Ge3S2Te4 (P3m1), -1% biaxial strain in the (0001) plane
functional: rev-vdW-DF2
theoretical band gap: 0.00 eV

CoPd (Pmma), at 20 GPa
functional: GGA-PBEsol
bulk modulus: 308 GPa

Ti3TaIn2C2 (P3m1)
functional: HSE06 hybrid DFT
formation energy: -0.77 eV/atom

SrZnO2 (strontium zinc oxide) (P4/mmm)
functional: GGA-PBEsol
lowest optical phonon at the zone centre (negative if imaginary): -242.9 cm⁻¹

Ge3SiC (Cm)
functional: SevenNet-l3i5 (machine-learned potential)
lowest optical phonon at the zone centre (negative if imaginary): 67.08 cm⁻¹

Ba3ZrTiRuO9 (Amm2), on the lattice of Sr3ZrTiRuO9
functional: HSE06 hybrid DFT
theoretical band gap: 0.00 eV

FeIrNiGa (F-43m)
functional: SevenNet-0 (machine-learned potential)
remark: doubtful: the cell is unstable against strain in DFT
bulk modulus: 201 GPa

Re3S4Te2 (P3m1)
functional: r2SCAN+D3(BJ)
theoretical band gap: 0.00 eV